band alignment in G0W0 (on r2SCAN's bands) gives the (001) facet of BP₄RbSi₃ (space group P2₁/m) a G₀W₀ ionisation potential (IP) of 2.48 eV and a G0W0 electron affinity of the most stable surface of -0.19 eV. r2SCAN+rVV10 predicts that Nb₆S₁₄Sn (space group R3) has a theoretical density of 4.43 g cm⁻³, an energy relative to competing phases of 68 meV/atom and a cohesive energy (E_coh) of 5.18 eV atom⁻¹. r²SCAN gives AsS₆Sc₅ (space group P1̄) a cell volume per atom of 21.3 Å^3/atom. r²SCAN gives the (001) facet of La₈Pd₉Se₁₂ (space group I4̄2d) (remark: perhaps lowered by a distortion) a surface energy γ of 0.68 J m-2. r²SCAN predicts that the (100) facet of Bi₂O₉W₂ (space group Cmc2₁) has a VBM depth below vacuum of 8.23 eV. r2SCAN+rVV10 gives the (102) surface of Ir2Te3Se3 (space group Fdd2) (remark: may be polar) a surface energy γ of 0.80 J m-2. r²SCAN predicts that BaNbO₆RbZr (space group P4/nmm) has a calculated E_g of 2.79 eV. r²SCAN predicts that SiTa₃ (space group I4̄) (elements: metals) has a lowest formation energy of an A_B + B_A antisite defect pair of 3.26 eV.